Meep, on r2SCAN gives MnPd6Zn5 (space group No. 65) a wire-grid PER at 248 nm of 23.1 dB and a WGP transmission T (λ = 248 nm) of 44 %. r²SCAN predicts that Ti3Nb2Ge3 (space group No. 193) has a calculated VBM–CBM gap of 0.00 eV. the bands' velocities (r2SCAN, with PBEsol's spin-orbit correction) gives Y3Bi2Te (space group No. 139) a plasma frequency ωp (r²SCAN, with any spin-orbit correction) of 3.70 eV. In experiments on B4C (rhombohedral, R-3m), the thermal conductivity is 27.2 W/(m K) (ceramic, hot pressed). Boltzmann equation in r2SCAN gives B4C (boron carbide) (space group No. 8) a proportion of κL due to wave-like phonon tunnelling at room temperature (Boltzmann equation, r2SCAN) of 0.21 %, a max-to-min anisotropy ratio of the phonon thermal conductivity at room temperature from r²SCAN BTE calculations of 1.16, a r2SCAN BTE phonon thermal conductivity κph in the direction of poorest heat conduction at room temperature of 144.21 W m-1 K-1, a mean ratio of phonon line width to phonon frequency at room temperature (DFT-BTE, r2SCAN) of 0.18 % and an avg. lattice thermal conductivity (LTC) at room temperature with the r2SCAN meta-GGA of 154.9 W m-1 K-1. HSE06 predicts that Ba2SrUO6 (space group No. 148) (wavelength: 193) has a 193 nm refractive index calculated with the HSE06 hybrid functional of 2.20 and an optical birefringence at a wavelength of 193 nm based on the HSE06 electronic structure of 0.037. r²SCAN gives Sc4ZnIn3 (space group Im-3m) a mean atomic volume of 21.4 Å³ per atom. r2SCAN+rVV10 predicts that ZnPdF6 (space group No. 148) has an elastic shear modulus of 32 GPa and a Young's modulus E of 79 GPa. Boltzmann equation in the hybrid HSE06 predicts that BaYCuTe3 (space group No. 63) has a relative coherence contribution to the lattice thermal conductivity at room temperature (HSE06) of 9.99 %, a κL anisotropy (max/min) at room temperature from the HSE06 phonon BTE of 2.71, a lowest directional lattice thermal conductivity at room temperature from the Boltzmann transport equation with HSE06 of 0.77 W m-1 K-1, a mean relative phonon linewidth at room temperature (HSE06) of 3.0 % and an average κL at room temperature (HSE06, BTE) of 1.30 W m-1 K-1.